- monoclinic titanium tritelluride (TiTe3) (P21/m), (100) facet: r²SCAN+rVV10 workfunction 4.61 eV
- CrSi2-type tantalum digermanide (10-11) surface: r²SCAN workfunction 4.56 eV
- GdZnAl (P63/mmc), (10-12) surface: r²SCAN workfunction 3.62 eV
- tetragonal Sn5SbTe4 (110) surface (I4/mmm): r²SCAN workfunction 4.34 eV
- Pd13Te2 (C2/m), (100) surface: r²SCAN workfunction 4.81 eV
- tetragonal HoRh2P2 (100) surface (P4/nmm): r²SCAN workfunction 4.24 eV
- orthorhombic HfNb2Mo (110) surface (Immm): r²SCAN workfunction 3.94 eV
- Sc5Ga3 (C2/m), (10-1) surface: r²SCAN workfunction 3.59 eV
- hexagonal SrPd5 (20-21) surface (P6/mmm): r²SCAN+rVV10 workfunction 4.04 eV
- tetragonal Zr3Si (101) surface (P42/n): r²SCAN workfunction 3.50 eV
- orthorhombic Fe3Pd5 (111) surface (Cmmm): r²SCAN workfunction 4.44 eV
- cubic Sc3CdN (210) surface (Pm-3m): r²SCAN workfunction 3.00 eV
- orthorhombic YMoC2 (101) surface (Pnma): r²SCAN workfunction 2.64 eV
- orthorhombic HfTi3N4 (201) surface (Cmmm): r²SCAN workfunction 2.51 eV
- tetragonal VCr8 (110) surface (I4/mmm): r²SCAN workfunction 4.60 eV
- monoclinic Zr8O3N (120) surface (P2/m): r²SCAN workfunction 3.16 eV
- trigonal MgPd2Sn2 (01-11) surface (P-3m1): r²SCAN workfunction 4.24 eV
- rhombohedral NbMo6 (10-10) surface (R-3m): r²SCAN workfunction 3.95 eV
- tetragonal TiHg (101) surface (P4/mmm): r²SCAN workfunction 4.42 eV
- hexagonal Zr2GeTe (0001) surface (P63/mmc): r²SCAN workfunction 4.55 eV
- Ti5Ru (C2/m), (30-1) surface: r²SCAN workfunction 3.48 eV
- cubic Nb3Mo (331) surface (Fm-3m): r²SCAN workfunction 4.13 eV
- orthorhombic Fe2Ni (151) surface (Cmcm): r²SCAN workfunction 4.47 eV
- orthorhombic TiAlGe (010) surface (Cmcm): r²SCAN workfunction 4.14 eV
- Zr5In4Al (P4/mmm), (110) surface: r²SCAN workfunction 3.88 eV
- Y5BS4 (I4/m), (001) surface: r²SCAN workfunction 2.52 eV
- rhombohedral Ni3Se2 (R32), (10-11) surface, no spin: r²SCAN workfunction 4.59 eV
- Hf2CuSi2 (C2/m), (10-1) surface: r²SCAN workfunction 3.99 eV
- trigonal Ca9Bi3N2 (10-10) surface (P-3m1): r²SCAN workfunction 2.91 eV
- hexagonal VIrBe4 (11-20) surface (P63mc): r²SCAN workfunction 4.85 eV
- tetragonal Zr2Ir (301) surface (I4/mcm): r²SCAN workfunction 3.64 eV
- orthorhombic La2NiN3 (114) surface (Immm): r²SCAN workfunction 2.56 eV